First-principles data

the gas-phase dissociative electron attachment e⁻ + AlH2(hmds) → AlH(hmds)⁻ + H, hmds: bis(trimethylsilyl)amido by r²SCAN-D4//ωB97X-D3(BJ) (remark: not checked against measurements) → thermochemical threshold energy at 0 K 2.28 eV
the aqueous cleavage of the Si-O bond of Si(CH2SiH3)(OH)2-OSiH3 (a cluster model of a low-k film or a silane's monolayer) by HF, 3 further explicit waters, etchant at 1 mol/L, associative path by LC-ωPBE-D3(BJ)/SMD//B3LYP-D4 (remark: this method missed its lab check) → Gibbs energy of the reactant complex relative to the separated reactants (25 °C) 20.7 kJ/mol, Gibbs energy of the first transition state relative to the separated reactants (Si-F forms and 2 H transfers, 25 °C) 63.3 kJ/mol, Gibbs energy of the first intermediate relative to the separated reactants (adduct, 25 °C) 65.1 kJ/mol, Gibbs energy of the second intermediate relative to the separated reactants (adduct, 25 °C) 47.5 kJ/mol, Gibbs energy of the product complex relative to the separated reactants (25 °C) 17.8 kJ/mol
amorphous In-Ga-Zn oxide (In:Ga:Zn = 1:3:2), O atom (bonded to 1 In and 2 Ga; 3.25 Å from the defect) at an O vacancy (charge +2; the missing O was bonded to 2 In and 1 Ga; nearest metals Ga at 2.0 Å, Ga at 2.4 Å, In at 2.4 Å, In at 3.0 Å and Ga at 3.0 Å) by r²SCAN (remark: not checked against measurements; a learned potential made the glass; includes a lasting rearrangement of the glass; without the cell's charged background, about 0.2 eV higher per unit of positive charge; with the core hole its sign may differ) → initial-state O 1s binding-energy shift (relative to its element's mean in the defect-free film) 0.35 eV, initial-state O 1s binding-energy shift (relative to the same atom without the defect) -0.03 eV
dissociation of adsorbed cyclo[C(CH$_2$CH$_3$)(O)CHCHCHCH] into adsorbed EtCp and adsorbed O on the Co(0001) surface by harmonic transition-state theory on r²SCAN+rVV10//rev-vdW-DF2 (remark: the same calculation in rev-vdW-DF2 missed its lab check on barriers) → log10 of the forward rate constant in s⁻¹ (200 °C) 4.8, log10 of the forward rate constant in s⁻¹ (300 °C) 6.3, log10 of the forward rate constant in s⁻¹ (400 °C) 7.4, log10 of the backward rate constant in s⁻¹ (300 °C, per site at unit coverages) -0.2
Mg at the coincidence interface of Mo(001) with TiN(001), one solute atom per 0.79 nm², matched at 8:9 surface cells, rotated by 45°, TiN strained by -0.7% and -0.7% by r²SCAN (remark: this method missed its lab check; an idealized interface, with no sites tried inside the TiN) → Rice-Wang change in the work of separation per solute atom (negative if embrittling) (solute on the Mo fracture surface) -1.38 eV, change in the work of separation per area (solute on the Mo fracture surface) -0.28 J/m²
the second transition state in the aqueous cleavage of the Si-O bond of Si(OH)3-OSiH3 (a cluster model of SiO2) by OH⁻, 1 further explicit water, etchant at 1 mol/L, associative path; at this point: Si-O breaks by B3LYP-D4/C-PCM → Si-O distance (bond to the leaving group) 2.258 Å, magnitude of the imaginary frequency 187 cm-1
Si vacancy on the Si-terminated B20-RhSi(111) surface, ideal cut, lowest-energy termination by r²SCAN + transition-state theory with r²SCAN vibrations (remark: this method missed its lab check on pure metals' adatoms; this ideal face wouldn't be stable in equilibrium) → log10 of the defect's own diffusion coefficient in cm²/s at 300 °C -11.3, log10 of the surface mass-transport diffusivity δD in cm³/s at 100 °C (stoichiometric crystal) -30.2, log10 of the surface mass-transport diffusivity δD in cm³/s at 300 °C (stoichiometric crystal) -23.3, log10 of the surface mass-transport diffusivity δD in cm³/s at 400 °C (stoichiometric crystal) -21.4
isolated system of one neutral cobalt atom and one neutral bismuth atom, lowest electronic state found, spin-unrestricted by scalar-relativistic r²SCAN → expectation value of S² (1.4 Å apart) 2.01, expectation value of S² (1.5 Å apart) 6.01, expectation value of S² (1.6 Å apart) 0.00, expectation value of S² (1.8 Å apart) 2.26, expectation value of S² (2 Å apart) 2.50, expectation value of S² (2.2 Å apart) 6.05
amorphous indium gallium zinc oxide with an atomic ratio of In:Ga:Zn = 1:2:1, 11 non-hydroxyl O atoms (those within 4 Å of the defect) at interstitial H (charge -1; as a hydroxyl; nearest metals Ga at 2.5 Å, Ga at 2.6 Å, Zn at 2.6 Å, In at 2.8 Å and Ga at 2.8 Å) by r²SCAN (remark: not checked against measurements; a learned potential made the glass; it may ionize in a larger cell; metals trap two of the electrons, and in HSE06 such forms are almost never as stable as charge +1; without the cell's charged background, about 0.2 eV higher per unit of positive charge) → mean initial-state O 1s binding-energy shift (relative to the same atoms without the defect) -0.07 eV
6-cation-layer brookite TiO$_2$(100) slab in vacuum, indexed on a 9.2 × 5.4 × 5.1 Å cell, with 1 × (O replaced by NH) on each face per 28 Å² cell by HSE06 on r²SCAN+rVV10 geometries (remark: not checked against measurements) → surface energy (mean of both faces, relative to the crystal and free NH3 and H2O at 0 K) 1.6 J/m², energy change from the bare film (per O replaced by NH, taking up NH3 and giving off H2O, negative if favorable) 1.121 eV
the Σ77 (8-23)[11-2] symmetric tilt grain boundary in CsCl-type RuAl by r²SCAN + Landauer transport (remark: this method missed its lab check on pure metals' clean boundaries) → specific resistance 0.853 fΩ m², mean electron reflection probability 53.2 %, Landauer conductance per area 0.6235 ×10¹⁵ S/m²
polar orthorhombic HfO$_2$ whose cation sites are 6.25% Y and 3.12% Ti, with 1.56% of the O sites vacant to compensate, stress-free, one quasi-random Hf29Y2TiO63 cell, single domain, axis 1 the long one and 3 along the polarization as counted from fluorite by r²SCAN+rVV10 (remark: not checked against measurements) → elastic constant C11 386 GPa, elastic constant C22 399 GPa, elastic constant C33 400 GPa, elastic constant C23 134 GPa, elastic constant C13 120 GPa, elastic constant C12 153 GPa
one Ga atom filling a single W vacancy 3.1 Å beneath the Si-terminated (112) facet of tetragonal-phase WSi$_2$ by rev-vdW-DF2 (remark: this method missed its lab check on pure metals) → substitution energy (Ga taken from gaseous GaH3 minus 3/2 H2, W returned to solid W) 1.21 eV, segregation energy (from the like site 5.1 Å deep, negative if this site is favored) -0.45 eV
gas-phase reaction HN(CH3)2 + Si(OH)(OSiH3)3 → H2O + Si(OSiH3)3(N(CH3)2), second reactant: a molecular model of a lone silanol; surface modeled: silica by transition-state theory with Eckart tunneling on ωB97M-V//ωB97X-D3(BJ) (remark: not checked against measurements) → log10 of the reaction probability per collision (100 °C, high-pressure limit) -21.0, log10 of the reaction probability per collision (200 °C, high-pressure limit) -18.2, log10 of the reaction probability per collision (300 °C, high-pressure limit) -16.3, log10 of the reaction probability per collision (400 °C, high-pressure limit) -15.0
aqueous cleavage of the Si-C bond of Si(OH)3-CH2OH (a cluster model of a low-k film, as made or after a plasma) by OH⁻, 3 further explicit waters, etchant at 1 mol/L, associative path by PBE0-D3(BJ)/SMD//B3LYP-D4 (remark: this method missed its lab check) → Gibbs energy barrier at 25 °C (largest rise from the reactants or any minimum reached first) 120.1 kJ/mol, log10 of the Eyring rate per bond in s⁻¹ (25 °C, 1 mol/L of etchant) -8.2
diamond cubic elemental silicon (space group No. 227), Al–vacancy pair, net spin 1 μB at charge 0 and 2 μB at charge -1 by DD-r²SCAN (remark: the spin is unsure; such barriers missed their lab check, and real ones can be far lower) → Marcus capture barrier (hole capture at charge -1) 0.76 eV